DFT results

Calculations on SrCdF4 (Cmcm) with DFT-r2SCAN yield a volume per atom of 17.4 Å³/atom.
With DFT-PBEsol, we obtain for CdCuTiSe4 (I-4) a volume per atom of 24.4 Å³/atom.
Calculations on PtIr2Ge4 (R-3m) with r2SCAN+rVV10 yield a density of states within about 0.2 eV of the Fermi energy of 0.331 states/eV per atom.
Calculations on Co2PdGeSi2 (P4/mmm) with MS-PBEl yield a magnetic moment per atom of 0.26 Bohr magnetons per atom.
With PET-OMat-S (machine-learned potential), we obtain for CdZn4S2Se3 (R3m) (+2.4% biaxial strain in the (0001) plane) a volume per atom of 24.2 Å³/atom.
Calculations on Pb2HgS2Te (Cm) with DFT-PBEsol yield a computed direct gap E_g,dir of 0.907 eV.
Calculations on MoFeIr2 (Pmmm) with SevenNet-0 (machine-learned potential) (remark: not the ground state) yield a bulk modulus of 293 GPa.
Calculations on ZrCrSi4C6 (Pmm2) (-3% uniaxial strain parallel to [001]) with DFT (LDA) yield a density of states within about 0.4 eV of the Fermi energy of 0.251 states/eV per atom, a spin polarization near the Fermi level of 13.39 % and a highest spin moment of any atom of 0.980 Bohr magnetons.
Calculations on V2CSb (P63/mmc) (in the unit cell of Ti2CSb) with DFT-HSE06 yield a density of states within about 0.2 eV of the Fermi energy of 0.530 states/eV per atom.
Calculations on Ba4Se3 (R-3m) with optPBE-vdW yield a density of states within about 0.2 eV of the Fermi energy of 0.504 states/eV per atom.
With r2SCAN+rVV10, we obtain for Re3WTe2S2Se4 (Pm) an enthalpy of formation of -0.24 eV/atom.
Calculations on LuMgSn2 (P4/nmm) with DFT-HSE06 yield a density of states within about 0.2 eV of the Fermi energy of 0.447 states/eV per atom.